When orthorhombic Ta2CoB2 (space group Immm, orthorhombic) is calculated with r2SCAN meta-GGA, the formation energy is -0.69 eV/atom.
We ran r²SCANh on ZrSn24Ge7O40 (space group P1) and found that its formation energy is -1.51 eV/atom.
When orthorhombic LuRhGe2 (space group Immm, orthorhombic) is calculated with r²SCAN+rVV10, the formation energy is -0.83 eV/atom.
We ran r2SCAN meta-GGA on tetragonal CrFe11Si4 (space group P4mm, tetragonal) and found that its formation energy is -0.15 eV/atom.
We ran DFT (PBEsol) on trigonal Hf6C (space group P-31m, trigonal) and found that its formation energy is -0.25 eV/atom.
We ran r2SCAN meta-GGA on orthorhombic Ti4ZnGa3 (space group Fmmm, orthorhombic) and found that its formation energy is -0.47 eV/atom.
As measured, MoB (phase not stated) has a formation enthalpy of -21 kcal/mol, or -0.455 eV/atom (298 K). We ran r2SCAN meta-GGA on hexagonal MoB (space group P-6m2, hexagonal) and found that its formation energy is 0.09 eV/atom.
We ran r2SCAN meta-GGA on hexagonal Zr6PdBi2 (space group P-62m, hexagonal) and found that its formation energy is -0.47 eV/atom.
We ran r2SCAN meta-GGA on tetragonal Cs2CaF4 (space group I4/mmm, tetragonal) and found that its formation energy is -3.50 eV/atom.
When monoclinic UHfNb2C4 (space group P2/m, monoclinic) is calculated with r2SCAN meta-GGA, the formation energy is -0.70 eV/atom.
We ran DFT (PBEsol) on L12 TaRh3 (space group Pm-3m, cubic) and found that its formation energy is -0.62 eV/atom.
When GaBO3 (space group R-3c) is calculated with r2SCAN meta-GGA, the formation energy is -1.42 eV/atom.